Computed values

compound  symmetry  case  functional  work function Φ [eV]
Zr3Al3C5(10-11) surface  P6_3/mmc  terminated by Zr over Zr and C  r2SCAN  3.9
PtPb3Bi(210) surface  P4_2/mnm  terminated by 2 Pb over Bi, a half-occupied layer of Pb, Bi, Pt, Pt and 2 Pb  r2SCAN+rVV10  4.0
CuV2S4(311) surface  Fd-3m  terminated by 2 S (out of 3 S) over S  r2SCAN  5.5
A15 triniobium aluminide(100) surface  -  terminated by a half-occupied layer of Nb over Nb2Al  r2SCAN  3.8
Gd6BiO12(21-34) surface  R-3  terminated by GdO3 over Gd4BiO6  r2SCAN  5.1
SrMg(111) surface  Pm-3m  terminated by Mg over Sr  r2SCAN  3.0
La2AgP2O(20-1) surface  C2/m  terminated by La over P  r2SCAN  4.2
Pd5InAs  P4/mmm  (100) surface, ending in Pd2In over Pd3As  r2SCAN  4.3
TiFe6Al6(011) surface  Immm  terminated by a half-occupied layer of Fe over 2 Al  r2SCAN  4.1
TmPtSi(101) surface  Pnma  terminated by Tm2PtSi over Pt  r2SCAN  3.2
AgPtAsS2  Cmc21  (001) surface, ending in S over S and AgPt  r2SCAN  5.9
Ca3GeN3(01-12) surface  R-3  terminated by Ca over N  r2SCAN  2.5